Calculated properties

- Mn2Ta2O7 (space group C2/m, #12), point defect P_Ta, 1 in 6: MGGAC (remark: not the ground state) net spin moment of the cell 30 μB, largest spin moment on one atom 4.606 μB
- Mg3V2O8 (space group Cmce), Na substituting for V, 1 in 4: OFR2 net spin moment of the cell 4 μB, largest spin moment on one atom 0.749 μB
- rock-salt SnTe (space group Fm-3m, #225), point defect W_Sn, 1 in 16: HLE17 net spin moment of the cell 3.991 μB, largest spin moment on one atom 2.839 μB
- Pt4Ni3Cu9 (space group Amm2, #38), neutral point defect Vac_Pt (next to 10 Cu and 2 Ni), 32-atom cell: r²SCAN (remark: doubtful: two programs disagree under PBEsol) net spin moment of the cell 5.74 μB
- Ba3SiO5 (space group P-43m), Bi substituting for Si, 1 in 4: r2SCAN+D4 net spin moment of the cell 1 μB, largest spin moment on one atom 0.192 μB
- AgMnSe2 (space group R3m, #160), point defect Ga_Mn, 1 in 7: HSE12s (remark: not the ground state) net spin moment of the cell 24 μB, largest spin moment on one atom 4.345 μB
- Sc2Mn2O7 (space group Fd-3m, #227), point defect Cr_Mn, 1 in 8: r²SCAN net spin moment of the cell 23 μB, largest spin moment on one atom 2.682 μB
- monoclinic wolframite ScNbO4, point defect Ba_Nb, 1 in 4: GGA-PBEsol (remark: doubtful) net spin moment of the cell 3 μB
- Sr3NBi (space group Pm-3m), Ge substituting for N, 1 in 7: WC (remark: doubtful) net spin moment of the cell 0.175 μB, largest spin moment on one atom 0.077 μB
- ordered GaSe0.5S0.5, point defect Bi_Se in a sheet, 1 in 8: MS0 (remark: doubtful: the moment doesn't fit the electron count, so bands are partly filled on this k-mesh) net spin moment of the cell 0.556 μB, largest spin moment on one atom 0.139 μB
- monoclinic InTaO4, point defect Mo_Ta, 1 in 4: r²SCAN net spin moment of the cell 1 μB, largest spin moment on one atom 0.568 μB
- ordered CdSe0.5Te0.5 (space group Pmc2_1, #26), point defect Sb_Se, 1 in 8: r2SCAN+D3(BJ)-ATM net spin moment of the cell 1 μB, largest spin moment on one atom 0.291 μB
- TaTe4 (space group C2/c, #15), point defect Co_Ta, 1 in 6: HSE12 (remark: doubtful: the moment doesn't fit the electron count, so bands are partly filled on this k-mesh) net spin moment of the cell 3 μB, largest spin moment on one atom 2.539 μB
- hexagonal perovskite BaNiO3, point defect Be_Ni, 1 in 6: GGA-PBEsol net spin moment of the cell 1.996 μB, largest spin moment on one atom 0.312 μB
- Sr5Bi2O2 (space group P4/mmm), Sc substituting for Sr (12-fold site), 1 in 20: r²SCAN (remark: doubtful: the moment doesn't fit the electron count, so bands are partly filled on this k-mesh) net spin moment of the cell 0.750 μB, largest spin moment on one atom 0.242 μB
- ScIn2AlN4 (space group Amm2), Mg substituting for Sc, 1 in 4: GGA-PBEsol (remark: doubtful) net spin moment of the cell 0.440 μB, largest spin moment on one atom 0.047 μB
- Zn2SiO4-V (space group Imma, #74), point defect Nb_Si, 1 in 4: MS-B86bl net spin moment of the cell 0.953 μB, largest spin moment on one atom 0.663 μB
- MgHgO2 (space group R-3m), Bi substituting for Hg, 1 in 13: GGA-PBEsol (remark: doubtful: the moment doesn't fit the electron count, so bands are partly filled on this k-mesh) net spin moment of the cell 0.750 μB, largest spin moment on one atom 0.063 μB
- Hf2CrN3 (space group P-3m1, #164), point defect Al_Cr, 1 in 8: HISS net spin moment of the cell 14.56 μB, largest spin moment on one atom 2.409 μB
- ordered In0.5Al1.5BP3 (space group P3m1, #156), neutral point defect Vac_P (site 6 of 6), 36-atom cell: GGA-PBEsol net spin moment of the cell 1.001 μB, largest spin moment on one atom 0.110 μB
- Pu2O3 (space group P-3m1), neutral Pu vacancy, 30-atom cell: GGA-PBEsol net spin moment of the cell 52 μB, largest spin moment on one atom 4.069 μB
- LiLa2FeO6 (space group R-3, #148), point defect Hf_La, 1 in 8: optB88-vdW+U (remark: not the ground state) net spin moment of the cell 11 μB, largest spin moment on one atom 2.828 μB
- ε-FeSi, point defect Ni_Fe, 1 in 16: r²SCAN (remark: doubtful: the moment doesn't fit the electron count, so bands are partly filled on this k-mesh) net spin moment of the cell 15.56 μB, largest spin moment on one atom 1.438 μB
- CoAlCl6, point defect Zn_Co in a sheet, 1 in 4: r2SCAN+rVV10 (remark: doubtful: the cells may be in different spin or electronic states, so their differences needn't come from the stated change) net spin moment of the cell 11 μB, largest spin moment on one atom 2.791 μB
- BeAs2 (space group P21/c), neutral As vacancy (site 3 of 4), 48-atom cell: GGA-PBEsol (remark: doubtful: the moment doesn't fit the electron count, so bands are partly filled on this k-mesh) net spin moment of the cell 0.831 μB, largest spin moment on one atom 0.171 μB
- ordered Sc0.25In0.375Ga0.375N (space group P3m1, #156), neutral point defect Vac_In (site 3 of 3), 48-atom cell: r2SCAN+D3(BJ)-ATM net spin moment of the cell 3 μB, largest spin moment on one atom 0.704 μB
- In2Ga4N5As (space group P3, #143), neutral point defect Vac_N (next to 4 Ga), 36-atom cell: HSE (remark: doubtful) net spin moment of the cell 0.000 μB, largest spin moment on one atom 0.000 μB
- LaHCl2 (space group R3m, #160), neutral point defect Cu_i, 28-atom cell: PBEsol+D3(BJ) net spin moment of the cell 1 μB, largest spin moment on one atom 0.152 μB
- Ca2CrTaO6 (space group C2/m, #12), point defect Ni_Cr, 1 in 4: vdW-DF-C09 (remark: not the ground state) net spin moment of the cell 10 μB, largest spin moment on one atom 2.482 μB
- juangodoyite Na2CuC2O6 (space group P2_1/c, #14), point defect Hg_Na, 1 in 8: r²SCAN net spin moment of the cell 3 μB, largest spin moment on one atom 0.632 μB
- ordered In0.5Ga0.5S0.5Te0.5 (space group Pm, #6), neutral point defect Vac_In (next to 1 In and 3 Te), 32-atom cell: r²SCAN (remark: doubtful) net spin moment of the cell 1 μB
- CrSeBr (space group P3m1), neutral Cr vacancy, 27-atom cell: optB86b-vdW+U (remark: doubtful: the moment doesn't fit the electron count, so bands are partly filled on this k-mesh) net spin moment of the cell 21.37 μB, largest spin moment on one atom 3.405 μB